DFT results

| Formula | Symmetry | Case | Functional | Remark | Result |
|---|---|---|---|---|---|
| tetragonal CuAuTiHf(110) surface | P4mm, #99 | 9.3-Å-thick slab | MACE-MPA-0 (machine-learned potential) | - | γ_surf 1.48 J m-2 |
| hexagonal Ru₇Mo(11-20) surface | P-6m2, #187 | 6.8-Å-thick slab | HISS | - | DOS within ~0.2 eV of EF 0.803 states/eV per atom |
| Ti2Pd2Ag | P4/mbm | (100) surface, 14.8 Å film | MACE-MPA-0 (machine-learned potential) | - | γ_surf 1.65 J m-2 |
| tetragonal zircon bismuth vanadate | - | Ga substitutional on vanadium, substituted fraction x = 1/6 | MS2 | doubtful: it includes the strain energy of another functional's geometry | substitutional energy 5.75 eV |
| rhombohedral vanadium sesquioxide(11-20) surface | - | 4.8-Å-thick slab | hybrid DFT (HSE06) | doubtful: it includes the strain energy of another functional's geometry | γ_surf 1.59 J m-2 |
| rhombohedral Zr₃Y₄O₁₂(10-11) surface | R-3, #148 | 9.6-Å-thick slab | vdW-DF3-opt1 | doubtful: it includes the strain energy of another functional's geometry | γ_surf 1.56 J m-2 |
| Ga4As2PBi | P-42m | - | GFN1-xTB (tight binding) | - | G_Hill 23.60 GPa; E_VRH 61.36 GPa; ω_max(Γ) of the simulation cell 249.3 cm^-1; Ga₄As₃Bi–Ga₄P₃Bi mixing energy (P-43m endmembers as reference) -7.354 meV per atom; Poisson's ratio (Voigt–Reuss–Hill average) 0.300; aggregate compressional wave velocity VP 3.991 km/s |
| tetragonal Cd₅MgTe₆ | P-4m2, #115 | As substitutional on Te (site 1 of 3), substituted fraction x = 1/12 | MACE-MPA-0 (machine-learned potential) | - | substitutional energy 0.96 eV |
| RbLiMoO4 | Cc | Pd substituting for Li, 1 in 4 | hybrid DFT (HSE06) | - | substitutional energy 4.36 eV |
| Hf3VTe8 | R-3m | sheet, 2 layers | GAM | - | WF 4.77 eV |
| cubic FeMnTa₂ | Fm-3m, #225 | - | PET-OMat-S (machine-learned potential) | - | incompressibility 210 GPa |
| monoclinic silver antimony sulfide(001) surface | P2/c, #13 | 16.2-Å-thick slab | DFT-PBEsol | - | EA 4.45 eV |
| Mn2As | F-43m | (110) surface, 3.9 Å film | hybrid DFT (HSE06) | doubtful | WF 3.86 eV |
| Mo4S7Te | Cm | neutral Te interstitial, 24-atom cell, from the pure elements | DFT (r2SCAN) | doubtful: it includes the strain energy of another functional's geometry | E_f 3.34 eV |
| monoclinic Pb₃SSe₂(010) surface | C2/c, #15 | 19.2-Å-thick slab | hybrid DFT (HSE06) | - | calculated min. direct gap 0.670 eV |
| orthorhombic Ga₈P₆AsSb | Amm2, #38 | neutral P monovacancy (site 3 of 3), vs. pure elements, 32 atoms/cell | DFT (r2SCAN) | - | E_f 3.79 eV |
| tetragonal InPd₄Ca₂Sb₃ | P-4m2, #115 | neutral Ca-on-Pd antisite defect (site 2 of 3), 30-site supercell | DFT-PBEsol | - | DOS within ~0.4 eV of EF 0.439 states/eV per atom |
| HfMoN2 | Pnma | - | rev-vdW-DF2 | - | DOS within ~0.4 eV of EF 0.273 states/eV per atom |
| Sr2MgIr4Ge3 | P-4m2 | Zn substituting for Mg, 1 in 4 | hybrid DFT (HSE06) | - | substitutional energy 0.14 eV |
| Ag2Cu2TiS4 | I-42m | Sb substituting for S, 1 in 16 | hybrid DFT (HSE06) | - | calculated widest DOS gap near the Fermi level EF 1.549 eV; calculated energy gap between occupied and unoccupied states 0.000 eV |
| tetragonal Sc₃Mg₅ | I4/mmm, #139 | neutral Sc monovacancy (14-fold site), 32-site supercell | DFT (r2SCAN) | - | average outward relaxation of the first-neighbor shell around the defect -0.091 angstrom; maximum change in position of a host atom 0.246 angstrom |
| tetragonal TiZrAs(100) surface | I4/mmm, #139 | 5.6-Å-thick slab | r2SCAN+SOC | doubtful: it includes the strain energy of another functional's geometry | γ_surf 1.99 J m-2 |
| WTi₂Si₂ | - | (101) thin film, with a thickness of about 11 Å, orientation given in the ordered crystal's own axes | DFT-PBEsol | - | cell parameter a 6.497 angstrom; b 7.341 angstrom; average nearest-neighbor distance ⟨dNN⟩ 2.456 angstrom; out-of-plane distance between the outermost atoms 10.00 angstrom |
| hexagonal magnesium boron nitride | P6₃/mmc, #194 | Fe substitutional on Mg (4-fold site), substituted fraction x = 1/18 | DFT (r2SCAN) | - | total spin moment ms of the cell 4 μB; maximum site-projected spin moment 3.415 μB |
| rhombohedral Cd₄S₃Te | R3m, #160 | - | DFT (r2SCAN) | - | cell parameter a 4.271 angstrom; length of lattice vector c 41.98 angstrom |
| Pd₂Te₂SeS | - | Br substitutional on Se in a sheet, substituted fraction x = 1/4 | DFT (LDA) | doubtful: it includes the strain energy of another functional's geometry | substitutional energy -0.17 eV |
| Nb2Co | I4/mcm | (101) surface, 3.8 Å film | r2SCAN+rVV10 | - | γ_surf 2.93 J m-2 |
| CaAuZn2 | Cmcm | (001) surface, 10.2 Å film | hybrid DFT (HSE06) | - | calculated band gap 0.00 eV |
| Pd3Cu2In | Cmmm | (010) surface, 6.2 Å film | DFT (r2SCAN) | - | DOS within ~0.2 eV of EF 0.309 states/eV per atom |
| CaMg5Ag2 | Immm | - | r2SCAN+D3(BJ)-ATM | - | DOS within ~0.2 eV of EF 0.464 states/eV per atom |
| monoclinic AlGa₄P₂Sb₃ | Cm, #8 | Se substitutional on P (next to 1 Al and 3 Ga), substituted fraction x = 1/6 | r2SCAN+D3(BJ) | doubtful | total spin moment ms of the cell 0.375 μB; maximum site-projected spin moment 0.034 μB |
| cubic AgSc₅S₈ | F-43m, #216 | - | hybrid DFT (HSE06) | - | calculated band gap 2.45 eV |